Calculated properties

Zr2Ni3Cu3 (R32)
functional: MACE-MPA-0 (machine-learned potential)
lowest Γ-point phonon frequency excluding acoustic modes (imaginary reported as negative): 72.82 cm^-1